Q: What does r2SCAN, of the electrons alone give for CsCuHfS3 (Cmcm)?
A: The refractive index n is 2.522.